Computed values

According to PET-OMAD-S (machine-learned potential), the (11-20) surface of Cd2HgS3 (space group P3m1) (8.3 Å film) has a surface energy per unit area of 0.34 J/m².